Computed values

Calculations on In on Cd's site in Cu2CdSiSe4 (Pmn21) with r²SCAN with HSE06 band edges yield a transition level above valence band (+1/0) of 1.33 eV, a transition level below conduction band (+1/0) of 0.23 eV, a transition level above valence band (0/-1) of 1.46 eV and a transition level below conduction band (0/-1) of 0.11 eV. Calculations on the (101) surface of Cu2MnAlSe4 (I-4) (ending in half a plane of Cu over Se and Mn and, on the other side, ending in half a plane of Cu over Se) with r2SCAN meta-GGA yield a mean surface energy of 0.55 J/m² and a mean tensile surface stress averaged over directions of 0.0 N/m.